Simulation summary

At the r2SCAN level, interstitial S in ScAl [Pm-3m] (most stable site, S next to 2 Al and 4 Sc) shows a S LVM energy (lowest of 3 modes, fixed host) of 45 meV, a S vibrational energy ħω (middle of three modes, frozen host lattice) of 45 meV and a highest S vibrational frequency ħω in the rigid-lattice approximation of 51 meV.